According to DD-PBE0 on HSE06 geometries, a defect pair of Al-site Ge and Al-site Y in 2H-AlN (charge 0, spin 1/2, about C1 symmetry, nucleus: Al with 4 N at 1.87 to 1.89 Å, 3.17 Å from the atom with the most spin) (remark: this charge is never the stable one; the isotropic part lacks core polarization) has an isotropic ²⁷Al HFCC of 29.2 MHz and an axial part b of the aluminum-27 hyperfine interaction (A∥ = A_iso + 2b) of 2.25 MHz.

According to rev-vdW-DF2//r2SCAN+rVV10, the etch step (*O)SiF3 + CH3F(g) → *OCH3 + SiF4(g) (CH3F breaking the last Si-O back bond; once the site has reacted with 1 HF) on α-quartz SiO2(0001) slab at a geminal hydroxyl coverage of 9.7 OH/nm² (in-plane cell area of 1.44 nm²) (remark: not checked against measurements) has an adsorption energy E_ads before reaction (negative = exothermic) of -0.37 eV and a ΔE_rxn (separated reactants → separated products, best site found) of 0.07 eV.

According to DD-r2SCAN, a defect pair of O-site C and Hf-site Sr in ferroelectric orthorhombic HfO2 (lowest-energy configuration for each charge state) (remark: not checked against measurements) has a ΔV_rel (q = +1, EF = EV) of 15.3 Å3 and a ΔV_rel (q = +1, EF = EC) of 17.1 Å3.

According to ωB97M-V//ωB97X-D3(BJ), the gas-phase dissociative ionization e⁻ + Ge(NMe2)2 → Ge(NMe2) + NMe2⁺ (rearranged) + 2 e⁻ (remark: not checked against measurements) has an Eth (thermochemical, 0 K) of 8.63 eV.

According to RPBE//r2SCAN+rVV10, the reaction Zr(OH)* + 3 F* → ZrF3(OH)(g) at the added Zr atom (originally bonded to 6 F) on (100) surface of β-ZrF4 with one ZrF4 unit added (cell area 1.54 nm²) (remark: not checked against measurements) has a desorption energy of the volatile etch product of -0.53 eV.

According to r2SCAN+rVV10 on rev-vdW-DF2 geometries, an ordered monolayer of the carboxylic acid C7HF5O2 (R-COOH → RCOO* + ½ H2, R = pentafluorophenyl) on bare W(110) (remark: not checked against measurements; a small difference, which magnifies errors; at one density or more, a carboxylate has bent over, and binds through its carbon too) has an incremental reaction energy per added molecule (2.83 → 3.54 nm⁻², negative if exothermic) of -3.3 eV and an incremental reaction energy per added molecule (3.54 → 4.04 nm⁻², negative if exothermic) of -3.1 eV.

According to PBEsol on HSE06 geometries, a defect pair of O-site F and Al-site Hf in theta-Al2O3 (space group C2/m, no. 12) (charge -1, spin 1/2, on the O site with 3 Al at a mean 1.83 Å and the Al site with 6 O at a mean 1.93 Å, about C1 symmetry, nucleus: Al with 5 O at 1.85 to 2.03 Å, 2.86 Å from the atom with the most spin) (remark: the isotropic part lacks core polarization) has an isotropic ²⁷Al HFCC of 248 MHz and an axial part b of the aluminum-27 hyperfine interaction (A∥ = A_iso + 2b) of 13.1 MHz.

At the HSE level, a defect pair of Ga-site Li and Ga-site Sn in β-Ga2O3 (space group C2/m, no. 12) (lowest-energy configuration for each charge state) (remark: not checked against measurements) shows a ΔV_rel (q = +1, EF = EV) of 8.9 Å3 and a ΔV_rel (q = +1, EF = EC) of 16.3 Å3.

According to optB88-vdW//rev-vdW-DF2, NiN surface species on a NiAl(100) slab with aluminum termination (remark: the same calculation in rev-vdW-DF2 missed its lab check) has a ΔEf (vs. Ni(s), NH3(g), H2(g)) of -0.10 eV.

At the one-shot HSE06 on r2SCAN+rVV10 orbitals and geometries level, a free-standing (101) film of 6 cation layers cut from tetragonal (P42/nmc) Hf0.5Zr0.5O2 (indexed on a 3.6 × 3.6 × 5.2 Å cell, Hf and Zr in alternate planes, bare, doped with 2 Nd for Hf and 1 O vacancy per 45 Å² cell, dopants in the second cation layer) (remark: the same calculation in r2SCAN+rVV10 missed its lab check; the doped film is only metastable; includes the doped film's leaving its phase with the dopants in the middle) shows a segregation energy from the film center, negative if favorable of -0.023 eV per Nd.

According to rev-vdW-DF2, CH2CH2OH(ads) on Mo(110) with an initial acetylacetonate coverage of 2.3 per nm² (1.75 nm² cell, acac: acetylacetonate) (remark: the layer has a lower arrangement that the search missed) has a net charge of the adsorbed species by Bader analysis of -0.45 e, a work function change upon adsorption, ΔΦ of -0.32 eV and an ω_max of the adsorbate (harmonic) of 3552 cm-1.

According to RPBE//r2SCAN+rVV10, the removal of one surface atom as InCl3(g) on initially clean a-InGaZnO4 after O → 2 Cl exchange at 7.7 O sites per nm² (cell area 1.16 nm²) (remark: not checked against measurements; a rebuilt layer, which a real surface needn't reach; an upper bound; one patch of a glass that a learned potential made) has a lowest-energy removal cost among the sites examined, any ligands taken off the surface of 0.61 eV.

According to r2SCAN-D4/SMD//B3LYP-D4, the aqueous cleavage of the Si-As bond of SiH2(OH)-AsH2 (a cluster model of arsenic-doped silicon) by NH2O⁻ (3 further explicit waters, etchant at 1 mol/L, associative path) (remark: this method missed its lab check) has a Gibbs energy change ΔG for forming the prereaction complex from the separated reactants at 25 °C of -22.0 kJ/mol, a G_rel of the 1st TS (forming Si–O bond, 25 °C, zero at separated reactants) of 12.2 kJ/mol, a free-energy difference at 25 °C (first intermediate, an adduct, minus separated reactants) of -7.9 kJ/mol, a relative free energy of the bond-cleaved second intermediate bearing a new group on its center (25 °C, sum of isolated reactants set to zero) of -28.5 kJ/mol, a TS3 free energy referenced to the free reactants (H transfer, 25 °C) of -26.2 kJ/mol and a relative free energy of the product complex (PC) at 25 °C, with the sum of the isolated reactants set to zero of -69.8 kJ/mol.

According to r2SCAN ΔSCF on r2SCAN+rVV10 geometries, a C atom (in C5H5; bonded to H and 2 C; C-C 1.36 to 1.47 Å; one of 2 alike) of the adsorbed product of the step MgCp2 → Mg(C5H5)* + C5H5* on unpassivated silicon (100) in the p(2×2) tilted-dimer structure (coverage = 0.85/nm2) (remark: not checked against measurements; the product may have lower forms; less sure, as electrons probably drifted into a level that the hole pulls down) has a shift in carbon 1s binding energy from that of carbon bonded to H, 2 C and Mg in gaseous bis(cyclopentadienyl)magnesium of -0.35 eV and a screening contribution to the C 1s CLS with respect to C bonded to H, 2 C and Mg in MgCp2(g) of -2.05 eV.

According to HISS + one-dimensional multiphonon theory with HSE06 coupling, a defect pair of Hf-site Sc and an O vacancy in HfZrO4 (space group Pc, no. 7) (on the O sublattice with 2 Hf and 2 Zr neighbours, average bond length 2.19 Å, total magnetization 1 μB for q = 0 and 0 μB for q = -1, in a metastable structure at q = 0) (remark: such values missed their lab check badly, and real capture can be far faster) has a direct multiphonon electron capture cross-section at 300 K, charge state 0 of 1.3e-17 cm².

According to GGA-PBEsol, the (20-21)[1-210] symmetric tilt grain boundary in hcp Ru (pulled along its normal at 0 K with the lateral lattice held, 44-site bicrystal 2.7 Å across at its narrowest with boundaries 13 Å apart, 450 eV cutoff, strain counted from the clean bicrystal's length, tension positive) (remark: not fully relaxed) has a tensile stress at 18% strain of 27.5 GPa.